First-principles data

Q: What does PBEsol on r2SCAN geometries give for nickel diffusion via vacancies in IrSi (iridium monosilicide) in Pnma (substitutional on the Ir site, paired with an Ir vacancy, b < a < c setting) (remark: not checked against measurements; an upper bound; activation energies built on it missed their lab check)?
A: The migration barrier (along [010]) is 3.06 eV, the upper bound on the migration barrier (within the (100) plane) is 3.12 eV, the upper bound on the migration barrier (in all three dimensions) is 3.12 eV and the top of the highest hop in which the guest moves (above the lowest guest-vacancy pair) is 2.51 eV.

Q: What does optB88-vdW//rev-vdW-DF2 give for the splitting of adsorbed O₂ into 2 adsorbed oxygen atoms on the iridium (211) surface carrying 1.8 CH₂CHCH₂ species per square nanometer (1.09 nm² surface supercell) (remark: the same calculation in rev-vdW-DF2 missed its lab check on clean surfaces' barriers; no saddle was found on the path; the clean surface's value is doubtful)?
A: The energy of the proposed path's top less that on the clean surface, both relative to the gas is -0.05 eV.

Task: estimate the PBE0-D3(BJ)//ωB97X-D3(BJ) result for the post-reaction complex of the gas-phase protolysis Pt(CH₂CHCH₂)₂ + HBr → Pt(CH₂CHCH₂)Br + CH₃CHCH₂ (S = 0) (remark: not checked against measurements).
Answer: enthalpy at 298 K relative to the separated reactants -135.7 kJ/mol

Task: estimate the ωB97M-V/SMD//B3LYP-D4 result for OH⁻ attack on the Si-Si bond of Si(OH)₃-SiH₂PH₂ in water (cluster model of P-doped silicon) (with 3 extra explicit water molecules and 1 M etchant, via an associative route) (remark: this method missed its lab check).
Answer: Gibbs energy barrier at 25 °C (largest rise from the reactants or any minimum reached first) 52.2 kJ/mol, log10 of the Eyring rate per bond in s⁻¹ (25 °C, 1 mol/L of etchant) 3.7 and log10 of the second-order Eyring rate constant per bond in L mol⁻¹ s⁻¹ (25 °C, dilute limit) 6.7

Task: estimate the HSE06 on r2SCAN geometries result for a Zn atom (bonded to 4 O at 1.96 to 2.05 Å) in amorphous In-Zn oxide (In:Zn = 1:2) (defect-free, quenched sample 3) (remark: such values missed their lab check; a learned potential made the glass).
Answer: quadrupole coupling C_Q of ⁶⁷Zn 12.0 MHz

Q: What does RPBE on rescaled r2SCAN geometries give for Cl at a vacancy trap on the Si sublattice of Mo₃Si (trimolybdenum silicide) in Pm3̄n (Cl coordination: 12 Mo, incl. E_f(V_Si) vs. elemental Si, Cl source: Cl₂ gas) (remark: not checked against measurements)?
A: The solution energy (without zero-point energy) is 5.21 eV and the solution energy (with zero-point energy from r2SCAN) is 5.22 eV.

Task: estimate the TASK on r2SCAN geometries result for Mn-doped InGaZnO₄ (R3m, 11.1% of Zn sites substituted, 1.4×10²¹ cm⁻³) (ordered uncharged dopants in a crystal with separate gallium and zinc layers, r2SCAN-optimized lattice of the undoped material, spin-orbit effects ignored) (remark: not checked against measurements).
Answer: shift of the conduction band edge on doping (aligned at the host's cores) 0.035 eV, spectral weight kept by the conduction band edge 99 %, share of the conduction band edge on Mn 0.8 % and spin splitting of the conduction band edge (minority minus majority) 0.055 eV

Task: estimate the DFT (LDA) result for a perovskite-type SrTiO₃/SrHfO₃ superlattice with (110) interfaces (repeat unit of 1 then 3 cation layers, unstressed, symmetry P21, pseudocubic cell with b ≥ a) (remark: not checked against measurements; the cell is polar, so this may be a frozen ferroelectric's response; omits the quantum motion that keeps real SrTiO3 non-polar).
Answer: ionic polarization from formal charges 6.9 μC/cm²

Task: estimate the r2SCAN-D4/SMD//B3LYP-D4 result for Ge–Ge bond scission by OH⁻ in water for the germanium model cluster GeH₂(GeH₃)–GeH₃ (1 explicit waters beyond the reactants, c(etchant) = 1 mol/L, direct, no adduct) (remark: this method missed its lab check; with so few waters the barrier may be far off; ωB97M-V's barriers for Ge and SiGe are far above those from measured etch rates).
Answer: Gibbs energy barrier at 25 °C (largest rise from the reactants or any minimum reached first) 74.2 kJ/mol and log10 of the Eyring rate per bond in s⁻¹ (25 °C, 1 mol/L of etchant) -0.2

Task: estimate the ωB97X-D3(BJ) result for gaseous CrO2(OEt)2⁻ (doublet, anion of: diethoxodioxochromium).
Answer: Hirshfeld charge on the Cr atom 0.66 e, Hirshfeld charge on each lone O on the central Cr -0.46 e, least positive Hirshfeld charge on one ethoxo ligand -0.38 e, most positive Hirshfeld charge on one ethoxo ligand -0.35 e, Hirshfeld spin population on the Cr atom 0.97 and Hirshfeld spin population on each lone O on the central Cr -0.03

Task: estimate the DFT-HSE06 result for an added O atom (bonded to 1 O at 1.43 Å and 1 Si at 1.65 Å with an angle of 107°; 1.6 Å into the amorphous SiO2 from the interface) at interstitial O (charge 0; 1.6 Å into the amorphous SiO2 from the interface) in a stack of SiO₂ on InGaZnO₄ (both amorphous) (remark: one small model of the interface).
Answer: intrinsic-atomic-orbital (IAO) charge of O (ground state) -0.47 e

Task: estimate the RPBE//r2SCAN+rVV10 result for the reaction Ga(CH3)2* + H* → GaCH3* + CH4(g) (elimination from an adsorbed fragment; the group's CH3 leaves with the other site's H, and its Ga atom bonds to that site) at neighbouring atoms of two dimers in one row (Si-Ga(CH3)2 and Si-H) on otherwise H-covered Si(001)-2×1 (2.36 nm² cell) (remark: not checked against measurements).
Answer: reaction energy (to the separated products) 0.10 eV, reaction energy (to the adsorbed products, before desorption) 0.17 eV and desorption energy of the gaseous product -0.06 eV

Task: estimate the optB88-vdW//rev-vdW-DF2 result for the reaction CH3CH2OH* → CH3CH2O* + H* on Ru(0001) precovered with 2.0 CH2CHCHCH2 per nm² (1.02 nm² cell) (remark: not checked against measurements).
Answer: reaction energy (each species adsorbed separately) -0.70 eV

Q: What does LC-ωPBE-D3(BJ)/SMD//B3LYP-D4 give for the aqueous reaction between the HF₂⁻ anion and Si(SiH₃)₃-H (a cluster analogue of silicon) that breaks the Si–H bond (1 M etchant, 4 more waters treated explicitly, direct channel with no intermediate adduct, distinct from the lowest-lying path found) (remark: this method missed its lab check)?
A: The Gibbs energy barrier at 25 °C (largest rise from the reactants or any minimum reached first) is 89.3 kJ/mol.

Q: What does DFT-r2SCAN give for Sn-doped InAlP₂ (P-4m2, 6.25% of Al sites substituted, 6.8×10²⁰ cm⁻³) (atomically ordered alloy, neutral dopants on a regular lattice, r2SCAN cell of the dopant-free crystal, SOC off) (remark: not checked against measurements; its carriers are neither clearly free nor bound)?
A: The share of the conduction band edge on Sn is 3.5 % and the spin splitting of the conduction band edge (minority minus majority) is 0.015 eV.

Task: estimate the TASK on r2SCAN geometries result for silicon-doped α-Ga₂O₃ (R-3c), 6.25% Ga-site substitution, 2.6×10²¹ cm⁻³ (periodic charge-neutral doping, pristine r2SCAN lattice constants, SOC not included) (remark: the same calculation in HSE06 missed its lab check).
Answer: Fermi level above the valence band edge 6.115 eV, optical effective mass of the electrons 0.553 m_e and unscreened plasma energy 2.54 eV

Q: What does HISS give for a missing O atom near the interface of noncrystalline SiO₂ with the β-Ga₂O₃(010) surface (β-Ga₂O₃ side of interface 1, 0.9 Å deep, site bound to 3 Ga atoms) (remark: one site in one model; the same calculation in HSE06 missed its lab check)?
A: The effective correlation energy U (charge +1) is -0.48 eV.

Task: estimate the DFT-HSE06 result for a Ga vacancy near the interface of Al2O3 on As-terminated In0.5Ga0.5As(001) (2.4 Å into the In0.5Ga0.5As from interface 2, the lower As-terminated (001) face of In0.5Ga0.5As against Al2O3, at a site bonded to 4 As) (remark: one site in one model; one charge is only metastable; the defect moves or rebonds away from this site; not converged with the cell's size; this method missed its lab check).
Answer: transition level above valence band of In0.5Ga0.5As (+1/-1) 0.82 eV, transition level below conduction band of In0.5Ga0.5As (+1/-1) -0.30 eV, transition level above valence band of amorphous Al2O3 (+1/-1) 4.40 eV, transition level below conduction band of amorphous Al2O3 (+1/-1) 1.04 eV, transition level above valence band of In0.5Ga0.5As (-1/-2) 1.48 eV and transition level below conduction band of In0.5Ga0.5As (-1/-2) -0.96 eV

Q: What does HSE06+D3(BJ) give for an O dangling bond (backed by two Al) with F in place of the O near the interface of amorphous Al2O3 on monolayer WSe2 (1.3 angstroms inside the Al₂O₃ (amorphous) from interface 1) (remark: one site in one model)?
A: The net spin moment (charge state 0) is 0.00 μB, the length of the F atom's shortest bond, to Al (charge state 0) is 1.828 Å and the intrinsic atomic orbital (IAO) charge of the F atom (charge state 0) is -0.50 e.

Task: estimate the LAK on r2SCAN geometries result for an O atom (bonded to 2 In and 2 Ga; 3.49 Å from the defect) at an O vacancy holding one H (charge +1; as H on metal; the missing O was bonded to 1 In and 2 Ga; nearest metals Ga at 1.8 Å, Ga at 2.0 Å, In at 2.6 Å, In at 3.3 Å and In at 3.3 Å) in amorphous indium gallium oxide with an atomic In:Ga ratio of 2:1 (remark: such values missed their lab check; a learned potential made the glass).
Answer: quadrupole coupling C_Q of ¹⁷O 2.04 MHz

Task: estimate the DD-PBE0 on HSE06 geometries result for the molybdenum–vacancy complex (Mo(In)–Vac(In)) in c-indium sesquioxide (charge +1, spin 1/2, on the In site with 6 O at a mean 2.18 Å and the In site with 6 O at a mean 2.19 Å, about C1 symmetry, nucleus: In with 6 O at 2.11 to 2.22 Å, 2.16 Å from the atom with the most spin) (remark: this charge is never the stable one; the isotropic part lacks core polarization).
Answer: isotropic ¹¹⁵In hyperfine coupling a -122 MHz and axial ¹¹⁵In hyperfine coupling b (A∥ = a + 2b) -1.97 MHz

Task: estimate the PBEsol on HSE06 geometries result for the gallium–fluorine complex (Ga(Si)–Fᵢ) in 4H-carborundum (4H polytype, charge -1, spin 1/2, on the hexagonal site of Si, about C1 symmetry, nucleus: C with 4 Si at 1.87 to 1.89 Å, 2.82 Å from the atom with the most spin) (remark: this charge is never the stable one).
Answer: isotropic ¹³C hyperfine coupling a 19.3 MHz, axial ¹³C hyperfine coupling b (A∥ = a + 2b) 6.43 MHz and net spin on the atom (in its Voronoi cell) 0.061 electrons

Task: estimate the DFT-r2SCAN result for B at a vacancy trap on the C sublattice of HfC (hafnium monocarbide) in Fm3̄m (remark: not checked against measurements).
Answer: log10 of the vacancies per host atom needed to trap half of the B (100 °C) -39.4, log10 of the vacancies per host atom needed to trap half of the B (400 °C) -21.6 and log10 of the vacancies per host atom needed to trap half of the B (800 °C) -13.4

Q: What does r2SCAN+rVV10 give for the reaction Ti-O + H2S → Ti-SH + H-O of one molecule with one Ti-O bond in amorphous TiO2 (at one 1.94 Å bond picked as typical, with the attacked Ti bonded to 6 O, and the leaving O to 3 Ti at angles of 113° and 134° to the bond) (remark: this method missed its lab check on reaction energies; a learned potential made the glass; other bonds change too; the search is unsure in glasses with a metal; the molecule splits at another bond first)?
A: The reaction energy (from the free gas and the empty glass, negative if favourable) is 1.63 eV.

Q: What does HSE06-D3(BJ)//r2SCAN+rVV10 give for the reaction AlCl3 → AlCl2* + Cl* (dissociative adsorption) on bare monoclinic HfO₂(1̄11) (1.31 nm² surface cell)?
A: The calculated gap of the thin slab with its surface states (before the step) is 5.62 eV, the highest occupied level of the slab (before the step, relative to vacuum) is -7.55 eV, the lowest unoccupied level of the slab (before the step, relative to vacuum) is -1.94 eV and the calculated gap of the thin slab with its surface states (with the products adsorbed) is 5.59 eV.

Q: What does DFT-PBEsol give for W randomly substituted for Al in Al₃Sc (scandium trialuminide) in Pm3̄m (Al-site fraction 16%, overall site fraction 12.0/100)?
A: The shortest distance from W to the nearest W is 2.47 Å, the shortest distance from W to the nearest Sc is 2.76 Å, the shortest distance from W to the nearest Al is 2.71 Å, the shortest distance from Sc to the nearest Sc is 3.93 Å, the shortest distance from Sc to the nearest Al is 2.76 Å and the shortest distance from Al to the nearest Al is 2.72 Å.

Task: estimate the DFT-HSE06 result for a molybdenum substitutional on zinc in Zn₇MgSe₈ in F4̄3m (ordered alloy, Wyckoff position 4b coordinated by 4 Se atoms at 2.47 Å on average, using elemental reservoirs) (remark: a hybrid suits this metal reservoir poorly; not checked against measurements).
Answer: most stable charge with Fermi level in mid gap 1 e, formation energy with Fermi level at valence band top (charge +2) 0.89 eV, formation energy with Fermi level at valence band top (charge +1) 1.75 eV and formation energy with Fermi level at valence band top (charge -1) 5.72 eV

Q: What does optB88-vdW//rev-vdW-DF2 give for CHCHC adsorbed on Al-terminated D023-ZrAl₃(110) (remark: the same calculation in rev-vdW-DF2 missed its lab check)?
A: The formation energy (against CH4(g) and H2(g)) is 3.51 eV.

Task: estimate the ωB97M-V/SMD//B3LYP-D4 result for the aqueous cleavage of the Si-O bond of Si(OH)2-O in the ring Si(OH)2O(SiH2O)4 (a cluster model of SiO2) by H3PO4 with H3O⁺ (3 further explicit waters, etchant at 1 mol/L, its parts already together, associative path) (remark: this method missed its lab check; in ωB97M-V/SMD it lies below a neighboring minimum, so is no barrier from that side; the vibrations don't confirm a saddle).
Answer: Gibbs energy of the third transition state relative to the separated reactants (Si-O breaks, 25 °C) 61.7 kJ/mol

Task: estimate the DFT-r2SCAN result for the sulfur–vacancy complex (S(O)–Vac(Si)) in alpha-quartz silicon dioxide (charge 0, C1 symmetry, local vibrational mode: the highest of 2, mostly of atoms other than the defect's S, in a phonon gap) (remark: its lab check passed, but had no case like this; the defect's name may not fit its relaxed structure).
Answer: harmonic wavenumber 974 cm-1 and harmonic wavenumber (³⁴S in place of ³²S at the defect's S) 973 cm-1

Task: estimate the DFT-HSE06 result for the germanium–nitrogen complex (Ge(Al)–Nᵢ) in AlN (aluminium nitride) (charge +1, spin 1/2, about Cs symmetry, nucleus: Al with 5 N at 1.91 to 2.22 Å, 3.22 Å from the atom with the most spin) (remark: the isotropic part lacks core polarization).
Answer: isotropic ²⁷Al hyperfine coupling a -5.70 MHz and axial ²⁷Al hyperfine coupling b (A∥ = a + 2b) 0.34 MHz

Task: estimate the HSE06 on r2SCAN geometries result for an O atom (bonded to 3 In and 1 Ga at 1.88 to 2.35 Å) in amorphous indium gallium oxide with an atomic In:Ga ratio of 3:1 (quenched structure 7, no defects) (remark: such values missed their lab check; a learned potential made the glass).
Answer: quadrupole coupling C_Q of ¹⁷O 3.70 MHz